An O atom (bonded to 1 In, 1 Ga and 1 Zn; 2.51 Å from the defect) at interstitial H (charge -1; as a hydroxyl; nearest metals Ga at 2.6 Å, In at 2.7 Å, In at 2.7 Å, In at 2.9 Å and Zn at 3.0 Å) in InGaZnO$_4$ (amorphous, low density, 5.24 g/cm³) was studied in DFT-r2SCAN (remark: such values missed their lab check; a learned potential made the glass; metals trap two of the electrons, and in HSE06 such forms are almost never as stable as charge +1; includes a lasting rearrangement of the glass), where its ¹⁷O C_Q equals 4.29 MHz and its EFG tensor asymmetry equals 0.18. Within DFT-PBEsol, Rh-site Ni impurity at the 60° dislocation (b = 1/2⟨110⟩) in cubic Rh (Fm$\bar{3}$m) (b = 1/2⟨110⟩, line direction ⟨110⟩, slip plane (111), defect spacing of 8.0 Å along the line) is found to have a nearest-neighbor distance of Ni in the bulk of 2.65 angstrom and a Löwdin atomic charge on Ni (bulk) of 0.41 e. An O atom (bonded to 2 Ga and 1 Zn; 3.07 Å from the defect) at an O vacancy holding one H (charge -1; as H on metal; the missing O was bonded to 3 Ga; nearest metals Ga at 1.8 Å, Ga at 2.2 Å, Ga at 2.4 Å, Ga at 2.8 Å and Zn at 3.2 Å) in amorphous In-Ga-Zn oxide (In:Ga:Zn = 1:4:1) was studied in HSE06 on r²SCAN geometries (remark: such values missed their lab check; a learned potential made the glass; it may ionize in a larger cell; metals trap two of the electrons, and in HSE06 such forms are almost never as stable as charge +1), where its ¹⁷O C_Q equals 5.21 MHz. Within rev-vdW-DF2//r²SCAN+rVV10, the reaction O-H* + Ta(NMe2)5 → O-Ta(NMe2)4* + HNMe2 (Ta(NMe2)5 = pentakis(dimethylamido)tantalum) on TiN(111) + 1 ML O (next-layer N sites) + 1/3 ML H (on O) (simulation cell cross-section 0.93 nm²) (remark: not checked against measurements; crowded by its periodic images) is found to have a reaction energy from the separated reactants to the separated products of -0.75 eV. Within DFT-r2SCAN, a Zn atom (neighbours O at 1.91, 1.97, 2.00 and 2.31 Å; nearest metal Ga at 2.82 Å; 2.06 Å from the defect) at an O vacancy (charge +1; the missing O was bonded to 2 Ga and 1 Zn; nearest metals Ga at 1.8 Å, Ga at 1.8 Å, Zn at 2.1 Å, Ga at 2.9 Å and Zn at 3.5 Å) in amorphous oxide with a metal composition of In:Ga:Zn = 1:3:2 (remark: a learned potential made the glass; this form is never the stable one in HSE06) is found to have a s-orbital spin population in the atom's PAW sphere of -0.002 electrons, a l = 1 projected spin population in the atom's PAW augmentation sphere of 0.010 electrons and a d contribution to the atomic spin moment inside the PAW sphere of 0.015 electrons. gaseous Se(SiMe3)2 (name: bis(trimethylsilyl)selenium) was studied in ωB97M-V//ωB97X-D3(BJ) (remark: the ion is at best metastable), where its r$_{rms}$ (added-electron orbital, anion at its optimized geometry) equals 2.4 angstrom. Within r²SCAN+rVV10, polar orthorhombic (Pca21) ZrO2 with Ni on 6.25% of the cation sites and compensating vacancies on 3.12% of the O sites (stress-free, one quasi-random Zr30Ni2O62 cell) is found to have a mean net Bader charge of Ni of 1.31 e, a mean net Bader charge of Zr of 2.68 e and a mean net Bader charge of O of -1.34 e. A Mo-on-Ga substitution (MoGa) in corundum-type Ga$_2$O$_3$ was studied in DFT-HSE06 (remark: this charge state isn't settled), where its d$_{min}$(Mo–O), q = +3 equals 1.79 angstrom, its displacement of Mo from the lattice site in charge state +3 equals 0.04 angstrom, its d$_{min}$(Mo–O), q = +2 equals 1.79 angstrom, its displacement of Mo from the lattice site in charge state +2 equals 0.07 angstrom, its d$_{min}$(Mo–O), q = +1 equals 1.95 angstrom and its displacement of Mo from the lattice site in charge state +1 equals 0.06 angstrom. Within DFT-PBEsol, Sr-doped, O-deficient tetragonal ZrO$_2$ (P42/nmc) with Sr on 6.25% of cation sites and compensating vacancies on 3.12% of O sites (ε$_{xx}$ = ε$_{yy}$ = 0% referred to the polar phase's (111) plane, this phase's own lowest-energy orientation, one SQS realization, Zr$_{30}$Sr$_2$O$_{62}$) (remark: not checked against measurements) is found to have a theoretical band gap (counting any defect levels) of 3.99 eV. Within r²SCAN-D4//ωB97X-D3(BJ), the gas-phase dissociation tBuCOOH → (CH3)3CCO2 + H (parent molecule: pivalic acid) (remark: not checked against measurements) is found to have a dissociation energy at 0 K of 4.21 eV. the decomposition of surface-bound CHCHCHCCH to surface-bound CHCCHCHC and hydrogen adatom on Cu(111) was studied in rev-vdW-DF2, where its r(C···H) of the scissile bond in the transition structure equals 1.86 angstrom, its magnitude of the TS imaginary frequency with the slab atoms held fixed equals 747 cm⁻¹, its q$_{Bader}$(ads) at the TS equals -1.19 e and its ZPE correction to the forward barrier equals -0.16 eV. gaseous SiF2 (name: silicon difluoride) was studied in binary-encounter-Bethe (BEB) theory on Hartree-Fock orbitals with an ωB97M-V threshold (remark: not checked against measurements), where its total electron ionization cross section at 12 eV equals 0.0964 Å², its total electron ionization cross section at 15 eV equals 0.453 Å², its total electron ionization cross section at 20 eV equals 1.04 Å², its total electron ionization cross section at 30 eV equals 2.46 Å², its total electron ionization cross section at 50 eV equals 3.83 Å² and its total electron ionization cross section at 70 eV equals 4.32 Å². A Ca interstitial defect (Ca$_\text{i}$) in wurtzite GaN (P6$_3$mc) (minimum-energy geometry along the jump path) was studied in DFT-HSE06 (remark: not checked against measurements), where its relaxation volume for q = +2, E$_F$ at the VBM equals 19.5 Å^3 and its relaxation volume (charge state +2, electron reservoir at the CBM) equals 31.7 Å^3. Within ωB97M-V/C-PCM//B3LYP-D4, Ge(OGeH$_3$)(OH)$_2$–OGeH$_3$ + H2O (aqueous Ge–O cleavage, GeO$_2$ cluster model) (pure water, 3 explicit water molecules added, associative alternative to the lowest pathway identified) (remark: this method missed its lab check) is found to have a Δ‡G at 25 °C (greatest increase from the reactants or any preceding local minimum) of 70.1 kJ/mol. PH3 adsorbed on Si-terminated PtSi(011) (axes b < a < c) was studied in rev-vdW-DF2 (remark: this method missed its lab check on binding energies), where its adsorption Gibbs free energy ΔG$_{ads}$(T, p) at T = 200 °C and p = 10 Pa, harmonic approximation equals 0.38 eV, its adsorption Gibbs free energy ΔG$_{ads}$(T, p) at T = 300 °C and p = 10 Pa, harmonic approximation equals 0.61 eV and its adsorption Gibbs free energy ΔG$_{ads}$(T, p) at T = 400 °C and p = 10 Pa, harmonic approximation equals 0.83 eV. gaseous MoF2Cl4⁺ (doublet, cation of: tetrachlorodifluoromolybdenum) was studied in ωB97X-D3(BJ), where its θ$_{max}$(Cl–Mo–F) equals 93 deg and its angle F-Mo-F equals 171 deg.